Relaxed structures from a DFT study of Cl on S's site at the Zn core of the 30° Shockley partial in ZnS (F-43m)

They can include metastable forms and reference structures, such as a clean host or a free molecule. Learned potentials proposed many of the starting structures, and made any amorphous part.

The defect in the dipole's cell (ClS287Zn288, net moment 1 μB), relaxed in r2SCAN:
576
Lattice="20.4859 -18.6917 0.9476 19.2474 18.6917 -1.1336 0 0 15.2456" pbc="T T T"
Zn 12.669 9.671 -0.458
Zn 25.906 9.774 -0.529
S 12.695 12.026 -0.455
S 25.898 12.079 -0.487
S 21.549 5.838 -0.369
Zn 17.104 6.579 -0.365
Zn 23.714 6.654 -0.43
S 17.102 8.919 -0.397
S 23.715 8.963 -0.443
Zn 19.299 9.711 -0.394
S 19.317 12.043 -0.372
Zn 14.911 12.794 -0.381
Zn 21.519 12.848 -0.402
Zn 21.597 3.521 -0.288
S 21.554 15.175 -0.334
Zn 17.182 15.934 -0.292
S 23.99 -0.4 -0.081
Zn 26.188 0.104 -0.098
Zn 19.604 0.382 -0.095
Zn 12.992 0.327 -0.022
Zn 24.186 -2.763 0.112
Zn 17.557 -2.731 0.091
S 15.391 -3.519 0.168
S 28.767 -3.438 0.202
Zn 28.745 -5.822 0.302
S 13.266 -6.653 0.358
Zn 11.036 -2.73 0.391
Zn 8.859 -5.833 0.555
S 35.447 -3.553 0.642
S 8.84 -3.54 0.64
Zn 31.025 -2.775 0.555
Zn 4.518 -2.704 0.745
Zn 29.276 0.607 0.715
S 37.785 -0.417 0.77
Zn 35.615 0.372 0.824
S 4.585 -0.373 0.851
S 31.297 -0.446 0.894
Zn 2.425 0.411 0.919
Zn 9.137 0.308 0.963
S 35.746 2.705 0.993
Zn 4.835 3.516 1.096
Zn 31.458 3.574 1.119
S 9.326 2.675 1.221
S 31.443 5.88 1.183
S 29.24 2.845 1.329
Zn 7.123 6.59 1.254
S 11.562 5.758 1.415
Zn 27.034 6.707 1.375
S 27.011 9.001 1.37
Zn 24.813 12.875 1.43
Zn 11.572 3.37 1.463
S 18.241 5.82 1.547
S 24.858 5.867 1.463
Zn 13.764 6.54 1.494
Zn 20.423 6.613 1.54
S 13.778 8.898 1.456
S 20.413 8.94 1.51
Zn 15.983 9.679 1.507
Zn 22.604 9.745 1.469
S 16.01 12.023 1.525
S 22.612 12.065 1.496
Zn 18.218 12.816 1.538
S 16.118 2.704 1.605
S 22.721 2.705 1.621
Zn 18.295 3.485 1.629
S 18.265 15.152 1.607
Zn 20.477 15.961 1.582
Zn 24.801 3.602 1.71
S 20.725 -0.404 1.827
S 27.424 -0.369 1.797
Zn 16.311 0.371 1.817
Zn 22.884 0.374 1.828
S 14.168 -0.414 1.887
S 23.085 -15.944 2.03
S 18.685 -3.511 2.005
S 25.372 -3.482 2.029
Zn 20.865 -2.739 1.987
Zn 18.705 -15.179 2.066
S 18.763 -12.846 2.132
S 25.375 -12.828 2.119
Zn 20.971 -12.056 2.103
S 20.989 -9.717 2.121
Zn 23.196 -8.945 2.126
S 16.555 -6.623 2.149
S 23.191 -6.598 2.089
Zn 18.742 -5.84 2.091
Zn 25.399 -5.841 2.124
Zn 14.26 -2.731 2.07
Zn 27.589 -2.733 2.07
Zn 14.408 -12.051 2.215
S 27.624 -9.738 2.193
Zn 16.584 -8.943 2.168
S 29.852 -6.615 2.227
S 14.391 -9.741 2.252
Zn 29.839 -8.986 2.281
Zn 12.161 -5.868 2.271
S 12.125 -3.583 2.26
Zn 9.975 -8.928 2.397
S 9.955 -6.63 2.444
Zn 32.082 -5.9 2.398
S 32.126 -3.546 2.471
S 5.581 -3.504 2.637
Zn 34.36 -2.776 2.553
Zn 7.796 -2.692 2.567
S 7.835 -0.387 2.749
S 34.515 -0.431 2.731
Zn 38.885 0.39 2.684
S 1.323 -0.392 2.818
Zn 5.706 0.408 2.762
Zn 32.375 0.413 2.793
Zn 34.695 3.514 2.909
S 5.931 2.747 3.003
S 32.482 2.73 3.015
Zn 8.202 3.435 3.112
Zn 30.358 6.673 3.104
Zn 28.149 3.628 3.239
S 8.221 5.807 3.167
S 28.146 5.918 3.249
Zn 10.447 6.541 3.303
S 10.456 8.914 3.254
Zn 25.905 9.774 3.289
S 25.897 12.078 3.325
S 12.764 2.666 3.411
S 14.91 5.8 3.412
S 21.556 5.831 3.441
Zn 17.104 6.578 3.448
Zn 23.728 6.649 3.39
S 17.101 8.918 3.415
S 23.716 8.96 3.366
Zn 12.67 9.668 3.356
Zn 19.299 9.711 3.419
S 12.696 12.024 3.362
S 19.316 12.043 3.44
Zn 14.912 12.793 3.432
Zn 21.519 12.847 3.41
S 19.435 2.71 3.547
S 26.027 2.733 3.453
Zn 14.95 3.451 3.49
Zn 21.597 3.506 3.534
S 21.554 15.175 3.478
Zn 17.183 15.933 3.521
Zn 26.181 0.407 3.638
S 10.933 -0.541 3.699
S 17.442 -0.404 3.738
S 24.039 -0.405 3.72
Zn 19.6 0.381 3.72
Zn 12.992 0.327 3.789
Zn 21.998 -15.169 3.939
S 22.013 -3.502 3.899
Zn 24.208 -2.75 3.916
Zn 17.556 -2.732 3.904
S 19.781 -15.965 3.966
S 22.063 -12.829 4.006
Zn 17.682 -12.057 4.044
Zn 24.281 -12.058 4.023
S 24.305 -9.709 4.036
Zn 19.883 -8.945 4.028
S 19.865 -6.611 3.998
S 26.529 -6.593 4.042
Zn 22.061 -5.843 3.988
S 15.39 -3.52 3.979
S 28.76 -3.447 4.021
S 15.478 -12.855 4.111
S 17.684 -9.73 4.069
Zn 26.522 -8.956 4.089
Zn 15.44 -5.836 4.057
Zn 28.744 -5.832 4.115
Zn 13.29 -8.958 4.166
S 13.265 -6.656 4.169
Zn 11.036 -2.731 4.202
S 11.081 -9.717 4.285
Zn 8.858 -5.834 4.368
Zn 31.002 -2.786 4.365
S 35.448 -3.554 4.456
S 8.84 -3.54 4.452
Zn 4.518 -2.704 4.557
S 37.786 -0.418 4.586
Zn 35.62 0.376 4.642
S 4.585 -0.373 4.664
S 31.205 -0.417 4.67
Zn 2.425 0.411 4.732
Zn 9.137 0.308 4.774
S 35.748 2.708 4.807
Zn 4.835 3.516 4.907
Zn 31.475 3.593 4.934
S 9.326 2.675 5.032
S 31.447 5.89 4.998
Zn 29.269 0.615 5.091
S 29.256 2.862 5.144
Zn 7.123 6.591 5.065
S 11.562 5.758 5.226
Zn 27.028 6.688 5.165
S 27.014 8.989 5.178
Zn 24.813 12.875 5.242
Zn 11.573 3.37 5.275
S 24.857 5.852 5.278
Zn 13.765 6.54 5.307
Zn 20.428 6.609 5.347
S 13.779 8.898 5.269
S 20.415 8.937 5.32
Zn 15.983 9.678 5.319
Zn 22.606 9.742 5.279
S 16.011 12.023 5.338
S 22.613 12.063 5.307
S 16.117 2.704 5.417
S 22.739 2.715 5.433
Zn 18.295 3.485 5.442
Zn 24.89 3.537 5.359
S 18.243 5.819 5.358
Zn 18.218 12.815 5.351
S 18.265 15.152 5.42
Zn 20.477 15.961 5.394
S 20.736 -0.402 5.632
S 27.327 -0.39 5.594
Zn 16.308 0.37 5.628
Zn 22.898 0.388 5.608
S 14.166 -0.415 5.698
S 23.084 -15.944 5.842
S 18.69 -3.508 5.815
S 25.363 -3.491 5.844
Zn 20.871 -2.735 5.793
Zn 18.708 -15.177 5.879
S 18.764 -12.845 5.944
S 25.375 -12.828 5.93
Zn 20.972 -12.055 5.915
S 20.988 -9.718 5.933
Zn 23.195 -8.946 5.938
S 23.189 -6.601 5.901
Zn 18.744 -5.837 5.901
Zn 25.395 -5.848 5.938
Zn 27.575 -2.757 5.887
Zn 14.259 -2.732 5.881
Zn 14.413 -12.046 6.028
S 27.623 -9.737 6.004
Zn 16.586 -8.94 5.979
S 16.557 -6.62 5.96
S 29.852 -6.614 6.041
S 14.393 -9.737 6.063
Zn 29.839 -8.987 6.094
Zn 12.16 -5.87 6.082
S 12.125 -3.585 6.071
Zn 9.975 -8.934 6.205
Zn 32.079 -5.891 6.209
S 9.955 -6.635 6.255
S 32.116 -3.531 6.28
S 5.581 -3.504 6.448
Zn 34.356 -2.777 6.363
Zn 7.797 -2.692 6.378
S 34.49 -0.43 6.534
Zn 38.884 0.391 6.499
S 1.322 -0.392 6.631
S 7.836 -0.387 6.56
Zn 5.708 0.409 6.573
Zn 32.355 0.414 6.597
Zn 34.697 3.515 6.723
S 5.931 2.748 6.814
S 32.481 2.729 6.829
Zn 8.202 3.436 6.923
Zn 30.355 6.675 6.919
S 8.221 5.808 6.978
Zn 28.131 3.629 7.063
S 28.145 5.917 7.055
Zn 10.447 6.542 7.115
S 10.457 8.915 7.065
Zn 25.905 9.77 7.092
S 25.898 12.075 7.134
S 12.765 2.665 7.223
S 14.912 5.799 7.224
Zn 23.733 6.64 7.186
S 17.103 8.917 7.226
S 23.716 8.956 7.176
Zn 12.669 9.674 7.167
Zn 19.301 9.708 7.228
S 12.693 12.032 7.173
Zn 14.911 12.796 7.243
Zn 21.52 12.847 7.22
S 26.013 2.738 7.257
Zn 14.951 3.45 7.302
Zn 21.609 3.506 7.331
S 21.556 5.832 7.252
Zn 17.107 6.577 7.258
S 19.318 12.041 7.251
S 21.555 15.174 7.288
Zn 17.18 15.934 7.332
S 19.441 2.712 7.357
S 10.933 -0.542 7.511
S 17.443 -0.404 7.547
S 24.024 -0.405 7.526
Zn 19.602 0.382 7.52
Zn 26.159 0.426 7.474
Zn 12.992 0.326 7.602
S 22.009 -3.504 7.711
Zn 17.558 -2.731 7.712
Zn 24.202 -2.746 7.73
S 19.781 -15.965 7.779
Zn 21.998 -15.169 7.752
S 22.063 -12.829 7.818
Zn 24.281 -12.058 7.835
S 24.304 -9.71 7.847
Zn 19.882 -8.945 7.839
S 19.864 -6.612 7.809
Zn 22.06 -5.844 7.8
S 15.391 -3.52 7.79
S 28.754 -3.446 7.837
S 15.479 -12.855 7.924
Zn 17.682 -12.057 7.856
S 17.683 -9.73 7.88
Zn 26.522 -8.958 7.901
S 26.528 -6.595 7.856
Zn 15.44 -5.835 7.868
Zn 28.742 -5.832 7.929
Zn 13.29 -8.957 7.978
S 13.266 -6.655 7.98
Zn 11.036 -2.731 8.014
S 11.081 -9.716 8.097
Zn 8.859 -5.836 8.178
Zn 30.996 -2.779 8.183
S 35.443 -3.55 8.267
S 8.841 -3.542 8.263
Zn 4.519 -2.704 8.367
S 37.77 -0.415 8.394
S 4.587 -0.373 8.474
S 31.185 -0.408 8.482
Zn 2.428 0.411 8.542
Zn 35.599 0.376 8.454
Zn 9.138 0.308 8.585
S 35.744 2.707 8.621
Zn 4.836 3.516 8.719
S 9.326 2.675 8.844
Zn 31.473 3.591 8.754
S 31.446 5.888 8.811
Zn 7.123 6.59 8.877
Zn 29.257 0.617 8.981
S 29.252 2.865 8.962
S 11.562 5.758 9.037
Zn 27.025 6.693 8.965
S 27.014 8.992 8.986
Zn 24.813 12.875 9.05
Zn 11.573 3.37 9.086
Zn 24.883 3.544 9.14
S 24.854 5.858 9.09
Zn 13.765 6.541 9.117
S 13.779 8.899 9.078
S 20.415 8.937 9.132
Zn 15.984 9.678 9.129
Zn 22.605 9.745 9.084
S 16.012 12.023 9.146
S 22.612 12.065 9.117
S 16.121 2.703 9.228
S 22.735 2.717 9.245
Zn 18.3 3.484 9.25
S 18.244 5.818 9.17
Zn 20.43 6.608 9.155
Zn 18.219 12.815 9.16
S 18.266 15.152 9.227
Zn 20.478 15.961 9.203
S 20.721 -0.404 9.439
S 27.307 -0.393 9.408
Zn 16.312 0.37 9.439
Zn 22.879 0.388 9.405
S 14.169 -0.414 9.51
S 18.686 -3.51 9.626
Zn 20.866 -2.737 9.602
S 23.086 -15.944 9.653
Zn 18.706 -15.178 9.691
S 25.376 -12.828 9.742
Zn 20.971 -12.057 9.727
S 20.987 -9.719 9.744
Zn 23.194 -8.948 9.75
S 23.187 -6.603 9.713
Zn 18.742 -5.839 9.712
S 25.357 -3.492 9.657
Zn 27.569 -2.758 9.707
Zn 14.26 -2.731 9.692
S 18.762 -12.846 9.756
Zn 14.412 -12.046 9.84
S 27.624 -9.738 9.815
Zn 16.585 -8.941 9.791
S 16.555 -6.621 9.771
Zn 25.393 -5.849 9.751
S 14.391 -9.738 9.875
Zn 29.84 -8.986 9.905
S 29.852 -6.615 9.852
Zn 12.161 -5.869 9.893
S 12.125 -3.584 9.882
Zn 9.975 -8.932 10.016
Zn 32.076 -5.882 10.022
S 9.956 -6.633 10.066
S 32.108 -3.522 10.097
Zn 34.349 -2.773 10.175
Zn 7.797 -2.692 10.189
S 5.582 -3.503 10.259
S 34.471 -0.426 10.346
Zn 38.886 0.391 10.302
S 1.323 -0.393 10.438
S 7.837 -0.387 10.372
Zn 5.708 0.408 10.385
Zn 32.324 0.409 10.449
Zn 34.689 3.514 10.537
S 5.932 2.748 10.625
S 32.476 2.729 10.646
Zn 8.202 3.435 10.735
Zn 30.358 6.675 10.733
S 8.221 5.807 10.79
Zn 28.134 3.636 10.877
S 28.143 5.925 10.859
Zn 10.447 6.542 10.926
S 10.457 8.915 10.877
Zn 25.906 9.778 10.897
S 25.898 12.081 10.945
S 12.765 2.666 11.034
S 14.911 5.799 11.034
Zn 23.725 6.66 10.983
S 17.103 8.918 11.037
S 23.715 8.969 10.986
Zn 12.669 9.672 10.976
Zn 19.3 9.71 11.038
S 12.696 12.028 10.978
Zn 21.52 12.847 11.031
S 26.01 2.739 11.056
Zn 14.951 3.45 11.111
Zn 21.602 3.506 11.136
S 21.558 5.832 11.066
Zn 17.105 6.578 11.067
S 19.318 12.043 11.062
Zn 14.913 12.794 11.051
S 21.555 15.175 11.1
Zn 17.183 15.933 11.139
S 19.441 2.71 11.172
S 10.934 -0.54 11.322
S 23.996 -0.409 11.324
Zn 19.604 0.38 11.335
Zn 26.131 0.421 11.269
S 17.445 -0.404 11.361
Zn 12.993 0.327 11.412
S 22.001 -3.507 11.522
Zn 24.193 -2.751 11.54
Zn 17.557 -2.731 11.524
S 19.782 -15.965 11.589
Zn 21.998 -15.169 11.562
S 22.063 -12.83 11.629
Zn 24.281 -12.059 11.646
S 19.86 -6.614 11.62
Zn 22.056 -5.847 11.611
S 15.39 -3.52 11.602
S 28.758 -3.449 11.645
S 15.475 -12.856 11.737
Zn 17.679 -12.058 11.669
S 17.681 -9.731 11.692
S 24.304 -9.711 11.659
Zn 26.522 -8.958 11.712
Zn 19.88 -8.947 11.651
S 26.528 -6.596 11.667
Zn 15.44 -5.836 11.679
Zn 28.743 -5.83 11.74
Zn 13.291 -8.957 11.79
S 13.265 -6.655 11.792
Zn 11.037 -2.73 11.825
S 11.081 -9.716 11.909
Zn 8.86 -5.832 11.987
Zn 30.997 -2.731 12.004
S 35.448 -3.553 12.07
S 8.841 -3.539 12.074
Zn 4.519 -2.704 12.179
S 37.783 -0.417 12.197
Zn 35.616 0.375 12.247
S 4.586 -0.373 12.286
S 31.127 -0.383 12.314
Zn 9.138 0.308 12.397
Zn 2.425 0.411 12.353
S 35.746 2.706 12.429
Zn 4.835 3.516 12.53
Zn 31.451 3.575 12.571
S 31.44 5.881 12.626
S 9.326 2.675 12.655
Zn 7.123 6.59 12.688
S 29.233 2.846 12.753
Zn 24.796 3.629 12.789
S 11.562 5.758 12.849
Zn 27.039 6.715 12.756
S 27.013 9.008 12.796
Zn 11.573 3.37 12.897
S 24.857 5.896 12.904
Zn 13.765 6.54 12.928
S 13.779 8.899 12.889
S 20.414 8.94 12.944
Zn 15.983 9.679 12.94
Zn 22.605 9.746 12.9
S 22.613 12.065 12.93
Zn 24.814 12.875 12.863
S 16.119 2.704 13.039
S 18.242 5.82 12.981
Zn 20.424 6.614 12.963
S 16.011 12.024 12.958
Zn 18.218 12.816 12.972
S 18.265 15.153 13.039
Zn 20.477 15.961 13.015
S 22.738 2.713 13.07
Zn 18.296 3.485 13.062
S 27.231 -0.419 13.173
Zn 22.893 0.378 13.213
S 14.169 -0.414 13.322
S 20.73 -0.4 13.258
Zn 16.312 0.37 13.251
Zn 29.28 0.605 13.341
S 18.685 -3.509 13.438
Zn 20.865 -2.736 13.413
S 23.085 -15.944 13.464
Zn 18.705 -15.179 13.501
Zn 20.97 -12.058 13.538
S 23.182 -6.607 13.524
Zn 18.742 -5.839 13.524
S 25.343 -3.503 13.469
Zn 27.558 -2.769 13.5
Zn 14.261 -2.731 13.504
S 18.762 -12.847 13.567
S 25.376 -12.829 13.553
S 20.985 -9.721 13.556
S 27.624 -9.738 13.627
Zn 23.192 -8.952 13.561
Zn 16.583 -8.943 13.603
S 16.555 -6.622 13.583
Zn 25.388 -5.857 13.561
Zn 14.405 -12.051 13.654
S 14.39 -9.741 13.686
Zn 29.84 -8.986 13.717
S 29.854 -6.615 13.663
Zn 12.162 -5.867 13.705
S 12.126 -3.582 13.694
Zn 9.978 -8.925 13.825
Zn 32.08 -5.889 13.826
S 9.956 -6.628 13.877
S 32.125 -3.535 13.892
Zn 34.362 -2.778 13.982
Zn 7.797 -2.691 14
S 5.581 -3.503 14.071
S 34.525 -0.437 14.144
Zn 38.883 0.39 14.114
S 7.836 -0.387 14.183
Zn 5.707 0.408 14.196
Zn 32.373 0.358 14.211
S 1.322 -0.393 14.25
Zn 34.68 3.505 14.344
S 5.931 2.747 14.437
S 32.476 2.7 14.449
Zn 8.202 3.435 14.546
Zn 30.361 6.691 14.542
S 8.221 5.807 14.601
Zn 28.349 3.73 14.67
S 28.122 5.972 14.678
Zn 10.447 6.541 14.737
S 10.457 8.914 14.688
S 12.765 2.666 14.845
S 14.911 5.8 14.846
Cl 26.02 2.741 14.88
Zn 14.95 3.451 14.924
S 19.44 2.712 14.981
S 10.933 -0.541 15.133
S 17.445 -0.403 15.172
S 21.997 -3.508 15.335
S 19.781 -15.966 15.399
Zn 21.998 -15.169 15.374
S 22.063 -12.83 15.44
S 19.86 -6.615 15.432
Zn 22.056 -5.849 15.423
S 15.475 -12.862 15.546
Zn 17.677 -12.061 15.479
Zn 24.281 -12.058 15.458
S 17.681 -9.733 15.503
S 24.305 -9.71 15.47
Zn 26.523 -8.956 15.524
Zn 19.88 -8.948 15.462
S 26.531 -6.593 15.477
Zn 15.441 -5.835 15.491
Zn 13.294 -8.954 15.601
S 11.081 -9.705 15.72
